Calculated properties

| Crystal | System | Functional | Remark | Result |
|---|---|---|---|---|
| dimerized Si0.5Ge0.5(100)-(2×1) with all dimer atoms singly capped by hydrogen | etch step H(g) → H (on the site's neighbour Si), with none of the surface's bonds parted (the first reaction of H• near the Si-Si back bond of (*Si)2SiH2; once the site has reacted with 1 H2), at a site with one Si that starts bonded to Si at 2.35, Si at 2.36, Si at 2.39 and Ge at 2.41 Å, 1.22 nm² cell | r²SCAN+rVV10 | one random arrangement of the alloy | final-state length of the newly formed Si–H bond 1.55 Å |
| Si(100)-(2×1), with one H on each dimer atom | etch step (*Ge)2(*GeH)SiH + H(g) → (*Ge)(*GeH)SiH2 + *Ge• (H• breaking the Si-Ge back bond, from the Si side; Ge in place of three of the site's Si neighbours), 1.18 nm² cell | r²SCAN+rVV10 | - | product-state length of the new Si-H bond 1.50 Å |
| hydroxylated (101) face of α-cristobalite (SiO2) bearing 4.9 Q³ silanols per nm² | etch step (*O)3SiF + H2(g) → (*O)2SiHF + *OH (H2 breaking the Si-O back bond), computational cell spanning 1.63 nm² in the surface plane | r²SCAN+rVV10 | - | final-state length of the newly formed Si–H bond 1.46 Å; final-state length of the newly formed O–H bond 0.96 Å |